Simulation summary

- aqueous cleavage of the Si-O bond of SiH(OSiH3)2-OSiH3 (a cluster model of hydrogen silsesquioxane) by water (helped by H3PO4), 3 additional explicit water molecules, 1 M etchant, associative mechanism: r2SCAN-D4/SMD//B3LYP-D4 (remark: this method missed its lab check) ΔG(separated reactants → reactant complex) at 25 °C 26.0 kJ/mol, Gibbs free energy of the first transition state (Si-O bond formation) relative to the separated reactants at 25 °C 69.3 kJ/mol, relative Gibbs energy of the intermediate adduct (25 °C, separated reactants taken as zero) 65.6 kJ/mol, free energy at 25 °C of the transition state TS2 for Si–O cleavage with 2-fold H transfer relative to the reactants at infinite separation 65.5 kJ/mol, ΔGPC relative to isolated reactants (T = 25 °C) 23.8 kJ/mol
- Al2O3 in the amorphous state, one Kr atom, lowest-energy site in one cell, centered 2.33 Å from the nearest atom of the pristine glass, shortest contact Kr–Al 2.75 Å: PBE0-D3(BJ) on r2SCAN+rVV10 geometries (remark: not checked against measurements; a learned potential made the glass) solution energy (relative to the free gas, negative if bound) 1.16 eV
- clean Si(001)-2×1, with one C atom in the nearest like top site that isn't bonded to the site, reaction SiH2Cl2(g) → SiHCl2* + H* (dissociative adsorption) at the two atoms of one dimer (bare Si and bare Si), 2.36 nm² cell: r2SCAN+rVV10 R(Si-Si) in the transition-state geometry, new bond 2.91 Å, transition-state interatomic distance of the H–Si bond made in the reaction 1.67 Å, transition-state interatomic distance of the Si–H bond broken in the reaction 1.61 Å, lower-bound estimate of the transition structure's imaginary frequency 74 1/cm
- amorphous Si3N4 film surface with NH2 and NH site densities of 4.3 and 4.3 nm⁻², respectively, reaction MoOF4 → MoOF3* + F*, in-plane cell area 1.16 nm²: r2SCAN+rVV10 (remark: one patch of a glass that a learned potential made; the slab has a lower form) q_Bader of the reacting Si atom at the transition state 3.19 e, q_Bader of the reacting N atom at the transition state -1.71 e, q_Bader of the reacting Mo atom at the transition state 2.91 e, q_Bader of the reacting F atom at the transition state -0.84 e
- N on O's site in amorphous In-Ga-Zn oxide (In:Ga:Zn = 3:1:1), at an O site originally bonded to In at 2.03 Å, In at 2.06 Å, In at 2.09 Å: HSE06 (remark: a learned potential made the glass; not checked against measurements, and a related check on crystals missed; a single hole may be bound too weakly; one site in one model) effective correlation energy U -0.18 eV
- wurtzite GaN with Gd on 33.3% of the cation sites, stress-free, one quasi-random Ga32Gd16N48 cell, lowest unconstrained path found for polarization reversal in 48 formula units: r²SCAN (remark: not checked against measurements) transition-state energy for polarization switching, relative to the initial polar state 43.6 meV per formula unit
- β-Ga2O3 (C2/m, monoclinic), Mg interstitial defect (Mg_{i}), optimal growth conditions for doping, Mg at -2.95 eV on a chemical-potential scale where the pure element is 0: r2SCAN with HSE06 band edges (remark: a lower state may be missing; not checked against measurements) E_form at the VBM (q = +2) -3.17 eV, formation energy for EF in the middle of the band gap 1.02 eV
- cleavage of the Y–O bond of Y(OH)2(H2O)–OSi(OH)3, a molecular model of yttrium silicate, by H2O2 in aqueous solution with retention of the O–O linkage, pathway with the entering group first bound to the metal, at 1 M etchant with 3 more explicit waters: r2SCAN-D4/SMD//B3LYP-D4 (remark: this method missed its lab check; the change with temperature is unreliable; the metal has fewer neighbors than in many solids, so may react far more easily than its film; the metal may hold too few waters; ωB97M-V's barriers on metals are below measured ones; forms with a further bridge, which can be much lower, were left out) log10 of the per-bond transition state theory rate in s⁻¹ at 80 °C in 1 M etchant 4.7
- polar orthorhombic (Pca21) HfO2 with La on 3.12% of the cation sites, Gd on 3.12% of the cation sites and compensating vacancies on 1.56% of the O sites, stress-free, one quasi-random Hf30LaGdO63 cell, uniform polarization reversal with the polar and spacer layers swapping roles: r2SCAN+rVV10 average relative displacement of anions and cations on polarization reversal 0.531 Å, mean effective charge of an anion over its switching displacement -1.94 e
- H-passivated Si0.5Ge0.5(001)-2×1, except at the reaction site, reaction SiH2Cl2(g) → SiH2Cl* + Cl* (dissociative adsorption) at the two atoms of one dimer (bare Si and bare Si), in-plane supercell area 2.46 nm²: HSE06-D3(BJ)//r2SCAN+rVV10 (remark: not checked against measurements; one random arrangement of the alloy) ΔE_ads before reaction (negative if bound) -0.56 eV, energy change on going from the separated reactants to the product -2.53 eV
- gaseous HfS2, name: hafnium disulfide: ωB97X-D3(BJ) zero point energy (ZPE) 0.074 eV
- gas-phase ion-pair formation e⁻ + CuCp(NMe3) → CuCp⁻ + NMe3⁺ + e⁻: ωB97M-V//ωB97X-D3(BJ) (remark: not checked against measurements; a structure keeps a stray imaginary mode) minimum energy thermochemically required for the reaction at 0 K 8.52 eV
- Ca-substituted perovskite SrTiO3 (4 Ca on Sr sites per 8 formula units), one quasi-random cell, (001) film at +1% biaxial strain, space group Pm: LDA (remark: not checked against measurements; for one orientation of the dopants) avg. in-plane stress (tensile +, compressive −) 2.0 GPa
- oxygen vacancy in amorphous In–Ga–Zn–O (In:Ga:Zn = 4:2:3), EF − E_CBM = 0, Δμ = 0 with respect to ½O2: HISS (remark: a learned potential made the glass; not checked against measurements) sample-to-sample standard deviation of the sum of the lowest formation energy and the long-range migration barrier, charge state +2 0.21 eV
- zinc- and germanium-codoped wurtzite AlN, with 16.7% and 16.7% of cation sites occupied, respectively, cell and ions relaxed to zero stress, single Al32Zn8Ge8N48 SQS cell: r2SCAN+rVV10 volume per cation 21.44 Å3, c/a axial ratio 1.617, internal parameter u averaged over the cell 0.3787
- lithium- and tantalum-codoped wurtzite AlN, with 4.17% and 4.17% of cation sites occupied, respectively, cell and ions relaxed to zero stress, single Al44Li2Ta2N48 SQS cell: r2SCAN+rVV10 mean in-plane Born effective charge of Al (plane normal to c) 2.56 e, mean c-axis Born effective charge of Al 2.73 e, mean in-plane Born effective charge of Li (plane normal to c) 0.91 e, mean c-axis Born effective charge of Li 0.98 e, mean in-plane Born effective charge of Ta (plane normal to c) 3.65 e, mean c-axis Born effective charge of Ta 4.34 e
- aqueous-phase reaction of Y(OH)2(OSi(OH)3)(H2O) with HCl to give Si(OH)4 and YCl(OH)2(H2O), 1 molar in pure water, molecules treated as undissociated, explicit solvent omitted: LC-ωPBE-D3(BJ)/SMD//B3LYP-D4 (remark: checked against only a few measurements) ΔG of reaction (25 °C) -57.7 kJ/mol
- SiN(C(CH3)(NCH3))(CH3) adsorbed on the Ni(111) surface: rev-vdW-DF2 q_Bader(ads) 0.58 e, adsorbate-induced work function change, one adsorbate per 0.85 nm² -2.12 eV, wavenumber of the stiffest harmonic adsorbate mode 3078 1/cm
- gas-phase reaction Zn(iPr-amd)(C2H5) → Zn(CH3CH(CH3)NC(CH3)NH)(C2H5) + CH3CHCH2, iPr-amd: N,N'-diisopropylacetamidinate: rev-vdW-DF2//PBE0-D3(BJ) (remark: not checked against measurements) reaction enthalpy at 298 K 74.8 kJ/mol
- InGaZnO4 in the amorphous state, Ga atom (bonded to 5 O; 3.99 Å from the defect) at an O vacancy holding two H (charge 0; as two H on metals; the missing O was bonded to 1 In and 2 Ga; nearest metals Ga at 2.0 Å, Ga at 2.0 Å, In at 2.4 Å, Zn at 2.9 Å and Zn at 3.0 Å): r²SCAN (remark: such values missed their lab check; a learned potential made the glass; the sign means little, as η is near 1) C_Q(⁷¹Ga) 16.7 MHz, asymmetry parameter η of the electric field gradient tensor 0.97
- wurtzite AlN (P63mc, hexagonal), H–H complex (H_{i}–H_{i}), lowest formation energy configuration for each q: r²SCAN (remark: the pair may not be bound; not checked against measurements) lowest principal elastic dipole moment at charge -2 and EF = Ev (positive sign: defect expands the lattice) 3.5 eV, middle principal elastic dipole moment at charge -2, Fermi level at VBM (sign convention: positive expands the crystal) 14.9 eV, maximum eigenvalue of the elastic dipole tensor Pij for q = -2 and EF = E_VBM (positive = expansive) 14.9 eV
- P21/c ZrO2 co-doped with 3.12% Y on the cation sublattice and 1.56% F on the anion sublattice, cell and ions relaxed to zero stress, single Zr31YO63F SQS cell: LDA (remark: not checked against measurements) tr(ε∞)/3 5.23
- monoclinic HfO2 (P21/c, monoclinic), Ru interstitial defect (Ru_{i}), charge +1, spin 1/2, about Ci symmetry, nucleus: O with 4 Hf at 2.15 to 2.28 Å, 2.67 Å from the atom with the most spin, mean of 2 alike: PBEsol on HSE06 geometries Fermi contact hyperfine coupling a_iso of ¹⁷O -43.9 MHz, A_dip(¹⁷O) (A∥ = A_iso + 2A_dip) -9.48 MHz, spin density integrated over the atom's Voronoi cell 0.072 electrons
- an isolated pair of neutral V and In atoms, lowest electronic state found, spin-unrestricted: scalar-relativistic r2SCAN ⟨S²⟩ value at R = 1.2 Å 12.01, ⟨S²⟩ value at R = 1.3 Å 6.44, ⟨S²⟩ value at R = 1.4 Å 6.38, ⟨S²⟩ value at R = 1.5 Å 6.35, ⟨S²⟩ value at R = 1.6 Å 6.35, ⟨S²⟩ value at R = 1.8 Å 12
- B* on Si-terminated IrSi(011) (lattice axes b < a < c): rev-vdW-DF2 (remark: this method missed its lab check) formation energy relative to BH3(g) and H2(g) -0.14 eV
- capacitor stack at 0 V (film: wurtzite GaN (0001), both electrodes: Ru (0001)), 8 cation planes thick, hcp Ru strained to fit the film, abrupt single-domain model, at the interface that the polarization points toward: r2SCAN+rVV10 (remark: not checked against measurements; the film reconstructed here) areal density of contacts between gallium in the film and ruthenium in the electrode 22.8 per nm², minimum distance between Ga in the film and Ru in the electrode 2.54 Å, avg. contact length, film Ga to electrode Ru 2.80 Å
- perovskite SrTiO3 with 1 Al and 1 Ta both substituting for Ti per 8 formula units, lowest-energy ordering sampled, stress-free Pm structure, pseudocubic axes labeled so that a ≤ b ≤ c: PBEsol (remark: the same calculation in PBEsol on the r2SCAN+rVV10 structure missed its lab check) aa component of the electronic dielectric tensor 5.68, ε∞ along b 5.68, clamped-ion dielectric constant in the c direction 5.85
- CuAu-ordered AlGaAs2 (P-4m2, tetragonal), Mo incorporated on the Al sublattice (Mo_{Al}), ordered alloy, under the most favorable growth conditions for the defect, Δμ_Mo = -0.36 eV and Δμ_Al = -0.99 eV relative to the elemental phases: r2SCAN with HSE06 band edges (remark: not checked against measurements) E_form at the VBM (q = +3) 2.41 eV, E_form at the VBM (q = +2) 1.79 eV, E_form at the VBM (q = +1) 1.43 eV, E_form at the VBM (q = 0) 2.46 eV, E_form at the VBM (q = -1) 4.02 eV, E_form at the VBM (q = -2) 6.41 eV
- loss of one H atom from adsorbed CHCHCCHCHC to the Co(0001) surface, leaving CCHCHCCHC* and H*: RPBE//rev-vdW-DF2 activation energy from the adsorbed reactant 0.60 eV
- amorphous Ga-Zn oxide (Ga:Zn = 1:2), Zn atom (bonded to 4 O; 3.72 Å from the defect) at an O vacancy (charge 0; the missing O was bonded to 4 Zn; nearest metals Zn at 1.5 Å, Zn at 1.5 Å, Zn at 1.8 Å, Ga at 2.9 Å and Zn at 3.0 Å): r²SCAN (remark: such values missed their lab check; a learned potential made the glass) QCC C_Q for Zn-67 -8.7 MHz, asymmetry parameter η of the electric field gradient tensor 0.84
- wurtzite ZnO (P63mc), Pd on Zn's site, net spin 2 μB at charge +2 and 3 μB at charge +1: HSE06 mass-weighted structural difference ΔQ = (Σ mi ΔR_i²)^½ between charge states +2 and +1 6.99 amu^½ Å, largest atom displacement on changing charge state, +2/+1 0.89 Å
- yttrium-doped tetragonal ZrO2 (space group P42/nmc) with Y on 6.25% of its cation sites and compensating vacancies on 1.56% of its O sites, Zr30Y2O63 SQS supercell, one configuration, matched to the polar phase's (111) plane at -2% biaxial strain, own lowest-energy orientation: r2SCAN+rVV10 (remark: this method missed its lab check) mean static dielectric constant at fixed strain 36.1, static εzz at fixed strain, z along the film normal and the fourfold axis at about 55° to z 43.3, smallest principal component of the clamped static dielectric tensor 20.4, intermediate principal static dielectric constant at constant strain 35.4, largest principal static dielectric constant at fixed strain 52.5